Calculations on P on Cd's site in zinc-blende CdTe [F-43m] with HSE yield a minimum P–Te interatomic distance in charge state +1 of 2.61 Å and a magnitude of the P displacement from its lattice site for defect charge +1 of 0.12 Å.

Calculations on interstitial P in rhombohedral Bi2Te3 [R-3m] with r²SCAN+rVV10 yield a minimum P–Te interatomic distance in charge state +3 of 2.58 Å and a minimum P–Te interatomic distance in charge state -1 of 2.42 Å.